{"formula": "Ge", "sg": "Fd-3m", "case": "Al substituting for Ge at the Lomer dislocation, Burgers vector 1/2⟨110⟩, line along ⟨110⟩, glide plane (001), core structure: 5/7 ring, one defect per 16.1 Å of line", "xc": "HSE06 on r2SCAN geometries", "remark": "the same calculation in r2SCAN missed its lab check in Si; an electronic state is unsure; the crystal between the cell's cores is strongly sheared", "dislocation binding energy for a Fermi level 0.05 eV above the valence band maximum, positive if attractive [eV]": 0.63, "dislocation binding energy for a Fermi level 0.14 eV above the valence band maximum, positive if attractive [eV]": 0.63}
{"formula": "α-cristobalite SiO2(101) surface with 4.9 single silanol groups per nm²", "case": "band of the symmetric Ga-C stretch of CH3 bonded to Ga (one mode per cell) at the reacting site after the step Hf-O-H* + GaMe3 → Hf-O-GaMe2* + CH4 (earlier: HfCl4 binds at O-H and loses Cl as HCl, then H2O replaces the grafted group's Cl with OH, releasing HCl (three times)), cell covering 1.6 square nanometres", "xc": "r2SCAN+rVV10", "remark": "the product may have lower forms", "mean bond distance of the stretching bonds [Å]": 1.950, "Cartesian IFC between the bonded atoms in the bond direction [eV/Å²]": 12.6}
{"formula": "hydroxylated (001) surface of monoclinic HfO2 with 7.6 bridging OH groups per nm²", "case": "F atom (in C4HF6; bonded to C; F-C 1.30 Å; one of 2 alike) of reacted hexafluorobutadiene (turned into C4HF6 (with H from the slab, on Hf and O)), adsorbate coverage of 0.95 per nm²", "xc": "r2SCAN+rVV10", "remark": "other products may be lower", "height h above the top non-H atom of the adsorbate-free slab [Å]": 4.8}
{"formula": "sublimation In2(NHtBu)2(NMe2)4(s) → In2(NHtBu)2(NMe2)4(g)", "case": "molecular solid, P21/c, 2 f.u. per primitive cell, assumed isostructural with the aluminum analogue", "xc": "rev-vdW-DF2", "remark": "this method missed its lab check on differences between like compounds; the real compound may be bridged, and far less volatile; this functional's sublimation energies depend on the pseudopotentials", "E_sub (no ZPE or thermal corrections) [kJ/mol]": 141.3, "enthalpy of sublimation at 298 K, estimated as the static sublimation energy minus 2RT [kJ/mol]": 136.3, "static sublimation energy without molecular relaxation [kJ/mol]": 143.3, "energy of the gas-phase optimised molecule relative to the isolated molecule in its crystal conformation [kJ/mol]": -2.1}
{"formula": "HfN", "sg": "Fm-3m", "case": "freestanding 0.48-nm-thick (110)-oriented thin film, at 300 K, for charge transport in the [1-10] direction in a slab of 3 atomic planes", "xc": "PBEsol on rescaled r2SCAN geometries", "remark": "not checked against measurements", "G_ball/W (ΔE_F = -0.2 eV) [G₀/nm]": 6.21, "G_ball/W (ΔE_F = -0.1 eV) [G₀/nm]": 6.72, "G_ball/W (ΔE_F = +0.1 eV) [G₀/nm]": 7.00, "G_ball/W (ΔE_F = +0.2 eV) [G₀/nm]": 6.53}
{"formula": "amorphous In-Ga-Zn-O (In:Ga:Zn = 1:2:1)", "case": "O atom (bonded to 2 In and 1 Ga; 3.00 Å from the defect) at an O vacancy (charge +2; the missing O was bonded to 2 In and 1 Ga; nearest metals Ga at 2.4 Å, In at 2.4 Å, In at 2.4 Å, Zn at 3.0 Å and In at 3.6 Å)", "xc": "HSE06 on r2SCAN geometries", "remark": "such values missed their lab check; a learned potential made the glass", "¹⁷O QCC (C_Q) [MHz]": 6.67}
{"formula": "amorphous gallium zinc oxide with an atomic Ga:Zn ratio of 1:5", "case": "Zn atom (bonded to 4 O; 3.88 Å from the defect) at interstitial H (charge -1; as a hydroxyl; nearest metals Zn at 2.4 Å, Zn at 2.4 Å, Zn at 2.5 Å, Ga at 2.6 Å and Zn at 2.8 Å)", "xc": "HSE06 on r2SCAN geometries", "remark": "such values missed their lab check; a learned potential made the glass; metals trap two of the electrons, and in HSE06 such forms are almost never as stable as charge +1", "⁶⁷Zn quadrupole coupling C_Q (eQV_zz/h) [MHz]": 19.0}
{"formula": "V_O containing one H in amorphous In_3Sn_1Zn_2O_x", "case": "n = 12 electron-trap sites, E_F = E_CBM", "xc": "r2SCAN", "remark": "a learned potential made the glass; not checked against measurements", "proportion of sites with equilibrium charge state +1 [%]": 100}
{"formula": "an extra H atom in amorphous Ta75Si25", "case": "mean over cells, at the highest saddle of the easiest endless path", "xc": "r2SCAN", "remark": "a learned potential made the glass", "r_min from H to the host [Å]": 1.84, "coordination number of H": 3}
{"formula": "bare (111)-oriented aluminum surface", "case": "surface Al atom (bonded to 9 Al, and to C of the adsorbate; 0.1 Å above the adsorbate-free surface's top heavy atom) beside the adsorbed product of the step CoCp(CO)2 → Co(C5H5)(CO)* + CO*, adsorbate coverage of 0.91 per nm²", "xc": "PBEsol ΔSCF on r2SCAN+rVV10 geometries", "remark": "its lab check passed, but had no case like this; the product may have lower forms", "binding energy of the Al 2p3/2 photoemission line (zero at the Fermi level, calibrated using one measured line) [eV]": 72.90, "XPS chemical shift of Al 2p3/2 from the substrate component [eV]": 0.25}
{"formula": "amorphous In-Ga-Zn-O (In:Ga:Zn = 2:1:3)", "case": "In atom (with a share of the trapped electrons; neighbours O at 2.08, 2.12 and 2.31 Å; nearest metal Zn at 2.61 Å; 1.79 Å from the defect) at an O vacancy holding one H (charge -1; as H on metal; the missing O was bonded to 2 In and 2 Zn; nearest metals Zn at 1.7 Å, In at 1.8 Å, Zn at 2.0 Å, In at 2.4 Å and In at 3.5 Å)", "xc": "LAK ΔSCF on r2SCAN geometries", "remark": "not checked against measurements; a learned potential made the glass; it may ionize in a larger cell; metals trap two of the electrons, and in HSE06 such forms are almost never as stable as charge +1; without the cell's charged background, about 0.2 eV higher per unit of positive charge", "core-electron binding energy shift ΔCEBE of In 3d from the In mean in the defect-free film [eV]": -0.70}
{"formula": "RhAl", "sg": "Pm-3m", "case": "Sb dissolved, chemical potentials bounded by the elemental phases or spontaneous vacancy formation, competing compounds not considered", "xc": "optB86b-vdW on r2SCAN geometries", "remark": "the same calculation in r2SCAN missed its lab check; this route is in doubt", "Rh-rich equilibrium activation enthalpy of diffusion via V_Al, with its most stable site as the zero of energy [eV]": 1.44, "equilibrium E_a for Al-vacancy-assisted diffusion from the ground-state site, Al-rich [eV]": 3.17}
{"formula": "dissociation of adsorbed CH3CH2OH into adsorbed CH3CHOH and H on Cl-precovered Ir(111) (7.8 Cl atoms per nm²)", "case": "1.03 nm² of surface per periodic cell", "xc": "rev-vdW-DF2", "remark": "this method missed its lab check on clean surfaces' barriers; the layer rearranges into a higher form than its reference, and a lower one may exist; the search may have missed a lower arrangement of the layer; the barrier may be too low, as DFT didn't follow the whole path", "activation barrier relative to the adsorbed reactant [eV]": 1.02}
{"formula": "alpha-GeSe", "sg": "Pnma", "case": "interstitial Pd", "xc": "r2SCAN+rVV10", "remark": "the spin is unsure; a lower state may be missing", "number of unpaired electrons in the +2 charge state": 0.0, "number of unpaired electrons in the +1 charge state": 1, "number of unpaired electrons in the 0 charge state": 0.0, "local magnetic moment on the Pd atom in charge state +1, within its PAW sphere [μB]": 0.20}
{"formula": "GaSb (F-43m) with C replacing 1.56% of the Sb atoms (2.7×10²⁰ cm⁻³)", "case": "neutral dopants in a periodic supercell, lattice constants fixed at the undoped r2SCAN+rVV10 values, without SOC", "xc": "TASK on r2SCAN geometries", "remark": "not checked against measurements", "distance of E_F below the VB edge (undoped host, equal number of holes, jellium countercharge) [eV]": 0.175}
{"formula": "triply charged cation [Cr(NH2OH)2(H2O)4]³⁺ in water", "case": "octahedral, quartet, ligand bound by 2 O on N, protonated at amine N ×2; ligand, in any protonation state: hydroxylamine", "xc": "ωB97M-V/SMD//B3LYP-D4 with no outer waters", "lowest Wiberg bond order from Cr to the ligand's O on N": 0.51, "highest Wiberg bond order from Cr to the ligand's O on N": 0.55, "smallest Cr–O(water) Wiberg bond index (WBI)": 0.29, "largest Cr–O(water) Wiberg bond index": 0.33}